Computed values

When trigonal SrZrPd2Sb2 in P-3m1 is calculated with r²SCAN, the number of electrons in occupied 5p states per Sb atom is 4.0 and the EF-referenced center of mass of the occupied Sb 5p partial DOS is -3.28 eV. We ran r2SCAN+rVV10 on orthorhombic Sr5Sn2Te2 in Cmce and found that its number of electrons in occupied 5s states per Sn atom is 1.6, its barycentre of the filled part of the Sn 5s band referenced to the valence band edge Ev is -6.54 eV, its number of electrons in occupied 5p states per Sn atom is 4.1, its barycentre of the filled part of the Sn 5p band referenced to the valence band edge Ev is -1.03 eV, its number of electrons in occupied 5s states per Te atom is 1.8 and its barycentre of the filled part of the Te 5s band referenced to the valence band edge Ev is -11.30 eV. When monoclinic CaY3Pt4 in Pm is calculated with r²SCAN, the density of states at the Fermi energy including spin-orbit interaction is 0.52 per eV per atom and the E_coh (SOC) is 5.58 eV atom⁻¹. When tetragonal NbNi15Ge4 in P4/mmm is calculated with r²SCAN, the number of electrons in occupied 4p states per Ge atom is 3.1 and the EF-referenced center of mass of the occupied Ge 4p partial DOS is -5.08 eV.